Simulation summary

MgLaNi2Sb2 (P-3m1, trigonal) / HSE06 / energy of formation: -0.78 eV/atom
LaLuNb2O8 (I-4) / r2SCAN / energy of formation: -3.40 eV/atom
MgCu6In (P-6m2) / OFR2 / energy of formation: -0.02 eV/atom
Pb4CdS5 (I4/m, tetragonal) / BLYP / energy of formation: -0.57 eV/atom
elpasolite cesium lithium lanthanum chloride (Fm-3m, cubic) / PET-OMAD-S (machine-learned potential) / energy of formation: -2.03 eV/atom
YCoIrGe2 (I-4m2, tetragonal) / PET-OMat-S (machine-learned potential) / energy of formation: -0.68 eV/atom
Ti10PbSi (C2/m) / BEEF-vdW (remark: doubtful: it includes the strain energy of another functional's geometry) / energy of formation: -0.11 eV/atom
Sn3As4 (I-43d, cubic) / r2SCAN / energy of formation: 0.08 eV/atom
Nb5MoSn2 (P-4m2, tetragonal) / PET-OMAD-S (machine-learned potential) / energy of formation: -0.19 eV/atom
Ba2Sc2Ag2S4TeSe (Amm2) / r2SCAN+D3(BJ) (remark: doubtful: it includes the strain energy of another functional's geometry) / energy of formation: -1.67 eV/atom
ordered In0.5Ga0.5Sb0.75As0.25 (P4mm, tetragonal) / r2SCAN / energy of formation: 0.04 eV/atom
CdIn2SiO6 (R-3) / PBEsol+D3 / energy of formation: -1.86 eV/atom
CsCu3S2 (C2/m, monoclinic) / r2SCAN / energy of formation: -0.59 eV/atom
Hf3TiCN3 (P4/mmm) / HSE06 / energy of formation: -1.61 eV/atom
YScAl2N4 (C2/m, monoclinic) / r2SCAN / energy of formation: -1.57 eV/atom
Ge3P4 (P31c, trigonal) / PET-MAD-S 1.6 (machine-learned potential) / energy of formation: 0.16 eV/atom
TiNiSb (P6_3mc, hexagonal) / r2SCAN / energy of formation: -0.51 eV/atom
LiTiRhSi (F-43m, cubic) / rSCAN / energy of formation: -0.82 eV/atom
ordered In0.5Al0.25Ga0.25Sb0.25As0.75 (Cm, monoclinic) / PBEsol / energy of formation: -0.21 eV/atom
In2Ga4AsP3BiSb (C2) / r2SCAN+rVV10 / energy of formation: -0.24 eV/atom
ZrPt6Al (P4/mmm, tetragonal) / r2SCAN / energy of formation: -0.93 eV/atom
TaVAl (Imma, orthorhombic) / WC (remark: doubtful: it includes the strain energy of another functional's geometry) / energy of formation: -0.19 eV/atom
Ca2AuP (R3m, rhombohedral) / LDA (remark: doubtful: it includes the strain energy of another functional's geometry) / energy of formation: -0.84 eV/atom
Sc2AlC MAX phase / LDA / energy of formation: -0.48 eV/atom
Zn3STeSe (Cc) / r2SCAN+D4 (remark: doubtful: it includes the strain energy of another functional's geometry) / energy of formation: -0.78 eV/atom
RbScTeSe (P1, triclinic) / r2SCAN / energy of formation: -1.66 eV/atom
ordered W0.75Mo0.25 (Immm, orthorhombic) / PET-OMAD-S (machine-learned potential) / energy of formation: 0.00 eV/atom
Mg2PtCu (Fm-3m, cubic) / rSCAN (remark: doubtful: it includes the strain energy of another functional's geometry) / energy of formation: -0.53 eV/atom
HgIn4As4S (R3m) / optB88-vdW / energy of formation: -0.23 eV/atom
Cd5ZnSe2S2Te2 (Cm) / HSE06 / energy of formation: -0.71 eV/atom
Zr2MoPd (P4/mmm) / HSE06 / energy of formation: -0.46 eV/atom
ZrNbW2N4 (Pmm2, orthorhombic) / PET-OMat-S (machine-learned potential) / energy of formation: -0.76 eV/atom